Simulation summary

Compound, Space group, System, Theory, Result
Sc₂Fe₃Cu (10-10), No. 194, d_slab = 4.2 Å, HSE06 hybrid DFT, calculated band gap 0.0 eV
SnSi₅, No. 1, "Ge(Si) (site 8 of 10), substituted fraction x = 1/30", GW (G₀W₀@HSE06), calculated widest gap near the Fermi level 0.717 eV; calculated gap between filled and empty levels 0.717 eV